First-principles data

Q: What does r²SCAN+U give for orthorhombic MnSeO4 in Pnma?
A: The bulk over shear modulus is 2.00, the longitudinal sound speed is 5.05 km/s, the transverse sound speed is 2.76 km/s, the mean sound speed is 3.08 km/s, the Debye temperature is 385 K and the minimum lattice thermal conductivity is 1.0 W/(m K).